Simulation summary

[DFT (PBEsol)] Zn-Zr-Ti compound ZnZr3Ti2 in P4/mmm: resistivity times mean free path, ρλ (in the basal plane) = 8.020 10⁻¹⁶ Ω m², resistivity times mean free path, ρλ (along c) = 17.66 10⁻¹⁶ Ω m², Poisson's ratio (Hill average) = 0.359, longitudinal speed of sound in a polycrystal = 4.814 km/s, transverse speed of sound in a polycrystal = 2.260 km/s, elastic Debye temperature = 283.7 K
[DFT (PBEsol)] CNNbZr in P4/mmm: resistivity times mean free path, ρλ (in the basal plane) = 7.708 10⁻¹⁶ Ω m², resistivity times mean free path, ρλ (along c) = 7.172 10⁻¹⁶ Ω m²